Task: estimate the r²SCAN result for ScAgSn (Pnma).
Answer: shear modulus 39 GPa and Young's modulus (Y) 102 GPa

Task: estimate the r²SCAN+U result for Cr₂MnO₆ (P1̄, triclinic).
Answer: cell volume per atom 9.9 Å³ per atom

Q: What does r²SCAN+rVV10 give for CeNaCs₂Br₆ (Fm3̄m, cubic)?
A: The formation enthalpy is -2.08 eV per atom.

Q: What does r²SCAN give for WVB₄ (P6/mmm, hexagonal)?
A: The shear modulus is 198.3 GPa and the Young's modulus (Y) is 492 GPa.